r²SCAN run on orthorhombic PtSi, As at the Si position, 1 out of 16 finished: substitution energy = 1.24 eV